Calculated properties

At the rev-vdW-DF2 on r²SCAN+rVV10 geometries level, Co adatom on free-standing single-layer 1T-PtSe2 with a V_Pt monovacancy (remark: the same calculation in r2SCAN+rVV10 missed its lab check; a much deeper state that heals the lattice may be missing; a lower state that displaces an atom of the sheet isn't counted) shows a binding energy at the most stable site, relative to the free atom (positive = bound) of 5.03 eV and an energy at the global minimum site vs. adatom on the pristine sheet of -2.72 eV.

At the RPBE on rescaled rev-vdW-DF2 geometries level, N penetration into Ru(0001) (most weakly bound N adatom at a coverage of 10.5 atoms/nm² (6 per cell), the rest remaining adsorbed, from its most stable surface site to its most stable subsurface site within 2.15 Å of the surface) (remark: not checked against measurements; metastable, as a structure with two adatoms bonded lies lower) shows a zero-point-exclusive overall barrier height of 1.75 eV.

At the PBE0-D3(BJ)//ωB97X-D3(BJ) level, F⁺ fragment ion production via e⁻ + BF2(NH3) → BF(NH3) + F⁺ + 2e⁻ in the gas phase (remark: not checked against measurements; a ligand is only loosely held, with no true bond) shows a minimum energy thermochemically required for the reaction at 0 K of 23.24 eV.

At the HSE06 ΔSCF on r²SCAN+rVV10 geometries level, a Cl atom (bonded to In of the surface) of the adsorbed product of the step MoO2Cl2 → MoO2Cl* + Cl* on clean (110) surface of InP (coverage = 0.68/nm2) (remark: its lab check passed, but had no case like this; the product may have lower forms) shows a binding energy Eb of the chlorine 2p3/2 level with respect to the vacuum level of the surface without adsorbates (calibrated to one measured line) of 202.59 eV.

According to PBE0-D3(BJ)//ωB97X-D3(BJ), the gas-phase reaction Hf(CH3O)(MeCp)2(CH3) + Si(NH2)4 → Hf(NHSi(NH2)3)(CH3O)(MeCp)(CH3) + MeCpH (second reactant: a molecular model of an amino group; surface modeled: silicon nitride; MeCpH: 1-methylcyclopentadiene) (remark: not checked against measurements; another of the model's groups binds in the highest saddle, which may lie too low) has a singlet TS enthalpy relative to isolated reactants (T = 298 K) of 70.6 kJ/mol.

At the r²SCAN level, Ni at the Σ9 (114)[1-10] symmetric tilt grain boundary in bcc Mo (most stable interstitial site, one solute atom per 0.84 nm²) (remark: this method missed its lab check) shows a dopant or impurity segregation energy, bulk Mo substitutional site as zero (negative if trapped) of -0.99 eV.

At the RPBE on rescaled r²SCAN geometries level, the V_Pd–H complex in Pd2Si (palladium silicide) (space group P-62m) (the lowest of the inequivalent Pd sites, H next to 2 Pd, including the vacancy's formation, H taken from H2 gas, removed Pd referred to the pure element) (remark: not checked against measurements) shows a solution energy E_sol excluding zero-point energy of 1.91 eV and a ΔE_sol (with r2SCAN ZPE correction) of 1.95 eV.

According to r²SCAN-D4/SMD//B3LYP-D4, Si-Ge bond oxidation in SiGe (modeled as a SiH(GeH3)2-GeH3 cluster) by peracetic acid (PAA) in aqueous solution (3 extra explicit H2O, [etchant] = 1 M, multistep oxidation pathway) (remark: this method missed its lab check; ωB97M-V's barriers for Ge and SiGe are far above those from measured etch rates) has an overall free-energy barrier ΔG‡ (25 °C, largest climb from the reactants or any earlier minimum) of 83.9 kJ/mol and a log10 of the per-bond transition state theory rate in s⁻¹ at 25 °C in 1 M etchant of -1.9.

At the r²SCAN on r²SCAN+rVV10 geometries level, an O atom (in C4H10AlO; bonded to C and Al) of reacted AlMe2(OiPr) (split into C4H10AlClO (with Cl from the slab, with no bond to the surface) and CH3 (on Si)) on Cl-terminated Si(100)-(2×1) (one Cl per dimer atom) (coverage = 0.85/nm2) (remark: other products may be lower) shows an initial-state Bader charge of O (no core hole) of -1.41 e, a q_Bader(O) with the core hole (hole charge included) of -0.78 e and a number of electrons gained by the adsorbate on core-hole formation from Bader analysis, which overestimates the charge transfer of 0.15.

At the HSE level, an As-on-Al substitution in wurtzite aluminum nitride (charge -3, spin 1/2, about C1 symmetry, nucleus: Al with 4 N at 1.84 to 1.92 Å, 2.73 Å from the atom with the most spin) (remark: this charge is never the stable one) shows a ²⁷Al quadrupolar coupling constant of -5.76 MHz, an asymmetry parameter of the electric-field-gradient (EFG) tensor of 0.57, a Voronoi spin population of the atom of 0.025 electrons, a s-projected spin magnetization within the atom's PAW sphere of -0.001 electrons, an integrated p spin density inside the atomic PAW sphere of 0.001 electrons and a Nd↑ − Nd↓ in the atom's PAW sphere of 0.005 electrons.

At the r²SCAN+rVV10 level, one Xe atom on suspended graphene with a hexagonal hexavacancy whose 6 edge carbons are substituted with O (at the saddle point for passage through the sheet) shows a sheet distortion energy ΔE_dist of 0.13 eV and a M_tot (spin) of 0.00 μ_B.

According to r²SCAN+rVV10, antipolar orthorhombic (Pbca) Hf0.5Zr0.5O2 with In on 12.5% of the cation sites and compensating vacancies on 3.12% of the O sites (stress-free, one quasi-random Hf14Zr14In4O62 cell) has a mean In charge state from Bader partitioning, positive for electron loss of 1.99 e, a mean Hf charge state from Bader partitioning, positive for electron loss of 2.72 e, a mean Zr charge state from Bader partitioning, positive for electron loss of 2.69 e and a mean O charge state from Bader partitioning, positive for electron loss of -1.35 e.

According to ωB97M-V/SMD//B3LYP-D4, the wet-etch reaction in which aqueous F⁻ breaks the Si-H bond of a Si(GeH3)(OH)2-H cluster modeling SiGe (3 additional explicit water molecules, 1 M etchant, associative mechanism) (remark: this method missed its lab check; the change with temperature is unreliable) has an overall free-energy barrier ΔG‡ (80 °C, largest climb from the reactants or any earlier minimum) of 80.3 kJ/mol and a log10 of the per-bond transition state theory rate in s⁻¹ at 80 °C in 1 M etchant of 1.0.

According to RPBE//rev-vdW-DF2, Ni(CO)4* dissociation into Ni(CO)3* and CO* on the Ni/Si-terminated NiSi(111) surface has an apparent activation energy relative to the gas-phase reactant of 0.71 eV.

At the PBE0-D3(BJ) level, the gas-phase reaction InCl2(NEt2) → InCl(NEt2) + Cl shows an initial-state In-Cl bond length for the ligand that is lost of 2.324 angstrom, a Wiberg-Mayer bond order to the leaving group (total) of 0.88, a relaxed force constant of the dissociating bond of 205 N/m, a Bader fragment charge of the leaving ligand before dissociation of -0.60 e and an electronic bond dissociation energy without fragment relaxation of 390 kJ/mol.

At the HSE06 on r²SCAN geometries level, an O atom (bonded to 1 In, 1 Ga and 2 Zn; 3.99 Å from the defect) at interstitial H (charge -1; as a hydroxyl; nearest metals Zn at 2.7 Å, In at 2.8 Å, Ga at 2.8 Å, In at 3.0 Å and Zn at 3.1 Å) in amorphous InGaZnO4 of low density (5.24 g/cm³) (remark: such values missed their lab check; a learned potential made the glass; metals trap two of the electrons, and in HSE06 such forms are almost never as stable as charge +1; includes a lasting rearrangement of the glass) shows a ¹⁷O NMR quadrupolar coupling parameter C_Q of 1.55 MHz.

At the ωB97X-D3(BJ) level, gaseous FeCpH⁺ (quartet, rearranged, cation of: (cyclopentadienyl)hydridoiron) shows a closest Fe-C distance of 2.135 angstrom and a closest Fe-H distance of 2.540 angstrom.

At the TASK level, alpha-LiBi (remark: not checked against measurements) shows a G/A (ballistic) across (001) of 0.397 ×10¹⁵ S/m², a G/A (ballistic) across (100) of 0.771 ×10¹⁵ S/m², a G/A (ballistic) across (110) of 0.871 ×10¹⁵ S/m², a G/A (ballistic) across (101) of 0.701 ×10¹⁵ S/m², a G/A (ballistic) across (111) of 0.832 ×10¹⁵ S/m² and a direction-averaged specific Sharvin conductance of 0.740 ×10¹⁵ S/m².

According to transition-state theory on optB88-vdW//r²SCAN+rVV10, the reaction N-H* + HfCl4 → N-HfCl3* + HCl at a full inhibitor layer of dichlorodimethylsilane (bound by SiMe2Cl2 + H* → SiC2H6Cl* + HCl; 2.6 per nm²) on amorphous Si3N4 with 4.3 NH2 and 4.3 NH per 100 Å² of surface (10 Pa gas pressure, 1.16 nm² cell) (remark: not checked against measurements; its edge-sharing tetrahedra may be unusually reactive; one patch of a glass that a learned potential made; the slab has a lower form; with estimated vibrations) has an activation energy of the reaction from the adsorbed state, from the local Arrhenius slope at 250 °C of 1.48 eV, a log10(k/s⁻¹) from the adsorbed state at 250 °C of -1.2, a common logarithm of the rate coefficient for the reverse process (per second) at 250 °C of 3.6, a base-10 logarithm of the product desorption rate constant in s⁻¹ at 250 °C of 12.7 and a log10 of the reaction probability per impingement at T = 250 °C of -13.6.

According to r²SCAN, a Ga atom (with a share of the trapped electrons; neighbours O at 1.88, 2.01 and 2.04 Å; nearest metal Ga at 2.52 Å; 1.55 Å from the defect) at an O vacancy (charge 0; the missing O was bonded to 3 Ga; nearest metals Ga at 1.5 Å, Ga at 1.7 Å, Ga at 2.6 Å, Ga at 3.4 Å and Zn at 3.4 Å) in amorphous indium gallium zinc oxide with an atomic ratio of In:Ga:Zn = 1:2:1 (remark: not checked against measurements; a learned potential made the glass; with the core hole its sign may differ) has an initial-state ΔBE(Ga 1s) vs. the Ga mean in the defect-free film of 0.43 eV and a Ga 1s BE shift (initial state only, same atom, defective minus pristine) of 0.12 eV.

According to ωB97M-V//r²SCAN+rVV10, the reaction Hf(acac)2* + F* + Sn(acac)2(g) → Hf(acac)3* + SnF(acac)(g) at a top Hf atom (originally bonded to 6 F) on HfF4(100) surface (surface area of 1.52 nm² per cell) (remark: not checked against measurements; a state may be metastable) has an energy of reaction for ligand uptake of 0.18 eV.

According to r²SCAN on r²SCAN+rVV10 geometries, reacted tBuCOOH (split into C5H9O2 (on Ti) and H (on Ti)) on bare TiN(100) (coverage 0.86 per nm²) (remark: other products may be lower) has a WF after adsorption of 3.25 eV.

At the r²SCAN level, an added hydrogen atom in amorphous Ru50Ta50 (most stable position in a single cell, tantalum neighbors at 1.96, 1.96, 1.98 and 1.98 Å) (remark: a learned potential made the glass) shows a lowest of the three normal-mode frequencies of hydrogen in a rigid host of 1089 cm^-1, a H local vibrational mode (LVM) frequency (middle of three, fixed host) of 1270 cm^-1 and a highest of the three H vibrational frequencies with host atoms fixed of 1327 cm^-1.

At the optB88-vdW//rev-vdW-DF2 level, the reaction Zn(C2H5)(acac)* → Zn(acac)* + C2H5* on Rh(111) (acac: acetylacetonate) (remark: the same calculation in rev-vdW-DF2 missed its lab check) shows an intrinsic activation energy of the surface step, from the adsorbed reactant of 0.01 eV and an apparent activation energy relative to the gas-phase reactant of -2.36 eV.

At the ωB97X-D3(BJ) level, gaseous AlMe(NMe2)2⁺ (doublet, cation of: bis(dimethylamido)(methyl)aluminium) shows a centre-to-ligand Al–C distance of 1.920 angstrom, a center-to-ligand d_min(Al–N) of 1.743 angstrom, a longest centre–ligand distance r_max(Al–N) of 1.945 angstrom, a min ∠C-Al-N of 113 °, a largest ∠C–Al–N of 136 ° and an angle between two Al–N bonds of 111 °.

At the r²SCAN-D4//ωB97X-D3(BJ) level, F⁻ production by DEA to gas-phase C2F5 with C2F4 as the neutral fragment (parent molecule: pentafluoroethyl radical) (remark: not checked against measurements) shows a minimum energy thermochemically required for the reaction at 0 K of 0.05 eV.

At the LC-ωPBE level, an ordinary Si-O bond in the near-interface region of a-SiO2 on a-InGaZnO4, model 2 (2.1 Å into the amorphous SiO2 from interface 1, total charge 0, reaction: Si-O + a free H atom → Si• + H-O) (remark: one path at one site in one model; an end point may not be fully relaxed; a higher saddle may be missing; more than one step, with one saddle converged; the path dips below its start; not checked against measurements) shows an Ea,fwd of 1.00 eV.

At the PBEsol ΔSCF on r²SCAN+rVV10 geometries level, a C atom (in C6H5CoO; bonded to O and Co, and to 3 W of the surface) of reacted CoCp(CO)2 (split into C6H5CoO (on W) and CO (on W)) on pristine tungsten (110) substrate (coverage = 0.88/nm2) (remark: its lab check passed, but had no case like this; other products may be lower) shows a C 1s BE (vs. EF, one-point calibration to experiment) of 284.60 eV.

According to HSE06 on r²SCAN geometries, Al_Ga at an (a+c)-type threading mixed dislocation in GaN (gallium nitride) (space group P6_3mc) (slip vector 1/3⟨11-23⟩, slip plane (1-100), line sense [0001], minimum-energy core found, single defect in a cell 10.4 Å long along the line) (remark: the same calculation in r2SCAN missed its lab check in Si; may not be converged with the cell's size; the clean core glided as it trapped holes) has a defect–dislocation binding energy at EF = EV + 1 eV, positive for attraction of 0.15 eV and a defect–dislocation binding energy at EF = EV + 2.79 eV, positive for attraction of 0.15 eV.

At the r²SCAN+rVV10 level, a slab model of the monoclinic HfO2 (-111) surface (P21/c, free-standing, 5 cation layers) (HCl coverage of 1 per 44 Å² on each side) (remark: not checked against measurements) shows a surface stress σs parallel to the 6.69 Å side of the cell (+ tensile, − compressive) of 2.73 N/m, a τ⊥ (surface stress normal to the 6.69 Å cell edge, tension positive) of 2.38 N/m and an absolute off-diagonal component of the surface stress tensor, with one axis along the 6.69 Å cell edge of 0.55 N/m.

According to LDA on r²SCAN+rVV10 geometries, an MFM capacitor at 0 V (ferroelectric: tetragonal P4mm BaTiO3 (001), both electrodes: Pt (001)) (17 cation planes thick, ending in TiO2, fcc Pt strained to fit the film, abrupt single-domain model) (remark: the same calculation in r2SCAN+rVV10 missed its lab check; carriers spilled into the film in r2SCAN+rVV10, so barriers and fields reflect a pinned band edge, not the interface; includes any change in the interface's bonding) has a ferroelectric modulation of the electron barrier height (polarisation away from minus towards the electrode) of 0.50 eV.

According to ωB97M-V//ωB97X-D3(BJ), the CBr3 + Cl⁺ dissociation channel of the isolated, rearranged CClBr3⁺ ion (remark: not checked against measurements; the ion is at best metastable) has a ΔE_diss(0 K) of 5.81 eV.